Calculated properties

With PBE0-D3(BJ)//ωB97X-D3(BJ), we obtain for the gas-phase dissociative electron attachment e⁻ + YCp2(SiH3) → YCp(SiH3) + Cp⁻ (remark: not checked against measurements) a thermodynamic threshold (T = 0 K) of 2.89 eV.
With ωB97M-V//ωB97X-D3(BJ), we obtain for the gas-phase dissociative ionization e⁻ + Co(CO)(NO)(NMe3) → Co(CO)(NMe3) + NO⁺ + 2 e⁻ (remark: not checked against measurements; spin-contaminated) a thermodynamic threshold (T = 0 K) of 10.96 eV.
Calculations on gas-phase dissociative electron capture by [MgBr2]2 to give MgBr2 and the MgBr2⁻ anion with CCSD(T)//ωB97X-D3(BJ) (remark: not checked against measurements) yield a thermodynamic threshold (T = 0 K) of 0.49 eV.
Calculations on the gas-phase dissociative ionization e⁻ + Ge(hmds)2 → Ge(hmds) + hmds⁺ (rearranged) + 2 e⁻ (hmds: bis(trimethylsilyl)amido) with PBE0-D3(BJ)//ωB97X-D3(BJ) (remark: not checked against measurements) yield a thermodynamic threshold (T = 0 K) of 9.09 eV.